DFT results

Calculations on bismuth at the lanthanum position (BiLa) in hexagonal lanthanum sesquioxide (charge +1, spin 1/2, about C3v symmetry, nucleus: O with 1 Bi at 2.14 Å and 3 La at 2.42 to 2.43 Å, 2.75 Å from the atom with the most spin) with r2SCAN on HSE06 geometries (remark: this charge is never the stable one) yield a ¹⁷O quadrupole coupling constant of -3.73 MHz and an integrated spin magnetization in the atom's Voronoi volume of 0.002 electrons.
Calculations on an In atom (with a share of the trapped electrons; neighbours O at 2.14, 2.18, 2.20 and 2.51 Å; nearest metal Ga at 2.67 Å; 1.65 Å from the defect) at an O vacancy (charge 0; the missing O was bonded to 1 In and 2 Ga; nearest metals Ga at 1.5 Å, In at 1.6 Å, Ga at 2.6 Å, Ga at 3.3 Å and In at 3.4 Å) in amorphous In-Ga oxide (In:Ga = 1:1) with r2SCAN (remark: such values missed their lab check, which had only other elements; a learned potential made the glass) yield a quadrupole coupling constant C_Q of ¹¹⁵In of -278 MHz and a η (EFG) of 0.87.
With PBEsol, we obtain for the band of the bend of OH bonded to Hf (mixed with the bend of OH bonded to Hf and Si; one mode per cell) at the reacting site after the step Hf-O-H* + SiCl4 → Hf-O-SiCl3* + HCl (earlier: HfCl4 binds at O-H and loses Cl as HCl, then H2O replaces the grafted group's Cl with OH, releasing HCl (three times)) on Q³ α-cristobalite SiO$_{2}$(101) surface (4.9 SiOH nm⁻²) (1.6 nm² cell) (remark: not checked against measurements; another conformer than in r2SCAN+rVV10; a dipole slope is far from the other methods'; the product may have lower forms; less sure, as it couples to atoms that were held; rough, from few k-points) an in-plane IR intensity per cell (x + y) of 210 km/mol.
Calculations on an unsupported 3-cation-layer Hf$_{0.5}$Zr$_{0.5}$O$_{2}$ (100) slab cleaved from the tetragonal P42/nmc phase (indexed on a 3.6 × 3.6 × 5.2 Å cell, Hf and Zr in alternate planes, bare) with r2SCAN+rVV10 (remark: not checked against measurements; the film left that phase as it relaxed, and what it became depends on the search; the k-mesh can miss a band edge) yield an ionisation potential referenced to the higher of the two faces' vacuum levels of 7.84 eV and a calculated electronic band gap (counting any surface states) of 4.58 eV.
With rev-vdW-DF2, we obtain for the splitting of surface-bound N$_{2}$O into surface-bound N$_{2}$ and O on the ruthenium (0001) surface already carrying 1.9 cyclopentadienyl ligands per square nanometer (1.59 nm² cell) a TS N···O distance (bond cleavage) of 1.68 Å, a ν$_{imag}$ of the transition state (magnitude, slab frozen) of 431 1/cm, a net atomic Bader charges summed over the adsorbate in the transition state of -1.31 e and a zero-point energy correction to the forward activation energy of -0.03 eV.
With HSE06, we obtain for N on O's site next to a vacancy of O in β-Ga2O3 (C2/m) (on the O site with 3 Ga neighbours at a mean 1.91 Å and the O site with 4 Ga neighbours at a mean 2.01 Å, net spin 1 μB at charge 0 and 0 μB at charge -1, in a metastable form at charge -1) (remark: one charge is never the lowest (negative U); the host also self-traps holes; such barriers missed their lab check, and real ones can be far lower) a classical hole-capture energy barrier from the crossing of the configuration-coordinate curves, initial charge -1 of 1.12 eV and an E$_{b}$ (Marcus), hole capture, q = -1 of 0.96 eV.
Calculations on Si–N bond rupture upon H$_{3}$PO$_{4}$ attack on the silicon nitride model compound SiF$_{3}$-NHSiH$_{3}$ in aqueous media (1 further explicit water, etchant at 1 mol/L, an alternative to the lowest path found, associative path) with r2SCAN-D4/SMD//B3LYP-D4 (remark: this method missed its lab check; ωB97M-V's Si-N barriers are far below those from measured etch rates) yield a largest free energy barrier at 25 °C measured from the reactants or any preceding minimum of 46.0 kJ mol⁻¹.
Calculations on phosphorus at the silicon position (PSi) in ZrSiO$_{4}$ (zirconium(IV) silicate) (I4$_{1}$/amd) (charge 0, spin 1/2, about Cs symmetry, nucleus: Zr with 8 O at 2.19 to 2.33 Å, with the most spin) with DD-PBE0 on HSE06 geometries (remark: hardly checked against measurements for such a metal; this charge is never the stable one; the orbital term is left out, and may be large; the isotropic part lacks core polarization) yield a ⁹¹Zr anisotropic hyperfine coupling constant b (A∥ = a + 2b) of 27.4 MHz.